Formula, Space group, System, Method, Computed SOC-included band gap of the junction's host crystal [eV]
orthorhombic ZnInAsSe, "Pmn2₁, no. 31", "plane: (1 0 0), donors: 5, acceptors: 5, bias: 0.3, permittivity: 19.1", "HSE06 with spin-orbit coupling, on the junction's k-mesh", 1.04